| Compound | System | Functional | Remark | Result |
|---|---|---|---|---|
| SiH(NMe2)3 adsorbed on hydroxylated anatase TiO2(001), with 4.7 terminal OH per nm² | coverage 0.78 per nm², intact | rev-vdW-DF2//r2SCAN+rVV10 | not checked against measurements; the real surface's reconstruction is left out; at best metastable, as a reacted form is lower in r2SCAN+rVV10 | ΔE_ads (negative means binding) -0.78 eV |
| SiCl4 adsorbed on α-cristobalite SiO2(101) with 4.9 Si-H per nm² | coverage 0.61 per nm², intact | r2SCAN+rVV10 | not checked against measurements | ΔE_ads (negative means binding) -0.32 eV |
| adsorbed NO on a bare α-Al2O3 (0001) surface | non-dissociative adsorption, θ = 0.73 nm⁻² | HSE06-D3//r2SCAN+rVV10 | not checked against measurements | ΔE_ads (negative means binding) -0.52 eV |
| 2,2,6,6-tetramethyl-3,5-heptanedione (enol) adsorbed on Mo(110), with half a layer of O in threefold hollows (2×1) | non-dissociative adsorption, θ = 0.55 nm⁻² | vdW-DF2 | not checked against measurements; at best metastable, as a reacted form is lower in r2SCAN+rVV10 | ΔE_ads (negative means binding) -0.94 eV |
| SiH3(NMe2) adsorbed on β-Si3N4(0001) with 6.0 NH2 and 6.0 NH per nm² | non-dissociative adsorption, θ = 0.67 nm⁻² | RPA@PBEsol//r2SCAN+rVV10 | not checked against measurements | ΔE_ads (negative means binding) -0.28 eV |
| SiF4 adsorbed on bare AlN(10-10) | coverage 1.08 per nm², intact | HSE06-D3//r2SCAN+rVV10 | not checked against measurements; at best metastable, as a reacted form is lower in r2SCAN+rVV10 | ΔE_ads (negative means binding) -0.74 eV |
| Ru(C2H5)Cp(CO)2 adsorbed on Ru(0001) precovered with 10.1 H per nm² | 1.59 nm² cell | optB88-vdW//rev-vdW-DF2 | the same calculation in rev-vdW-DF2 missed its lab check on clean surfaces; the search may have missed a lower arrangement of the layer | binding energy to the surface (negative if bound) -2.38 eV; adsorption energy relative to that on the clean surface (positive = destabilized) 0.26 eV |
| CH3/HfSi(210) (Si termination, lattice parameters b < c < a) | - | optB88-vdW//rev-vdW-DF2 | the same calculation in rev-vdW-DF2 missed its lab check | binding energy to the surface (negative if bound) -1.88 eV; ΔEf [CH4(g)/H2(g) reference] 0.53 eV |